DFT-LDA run on BiSbSe3, two-dimensional crystal finished: formation energy = -0.22 eV atom⁻¹
PBE+D3(BJ) run on B4AlP4As (Imm2) (remark: doubtful: it includes the strain energy of another functional's geometry) finished: formation energy = -0.29 eV atom⁻¹
PBE+U run on ScV3CdO8 (Cmc21) finished: formation energy = -2.60 eV atom⁻¹
DFT (PBE) run on delafossite AuAlO2 (R-3m) finished: formation energy = -1.61 eV atom⁻¹
revPBE run on CSi2O6 (C222) (remark: doubtful: it includes the strain energy of another functional's geometry) finished: formation energy = -1.85 eV atom⁻¹
DFT-LDA run on Ba2LaSbS6 (Fm-3m) finished: formation energy = -1.45 eV atom⁻¹
DFT (r2SCAN) run on InAl3O6 (R3) (remark: doubtful: it includes the strain energy of another functional's geometry) finished: formation energy = -2.94 eV atom⁻¹
DFT (r2SCAN) run on Hf2ZrNbO8 (P2) finished: formation energy = -3.52 eV atom⁻¹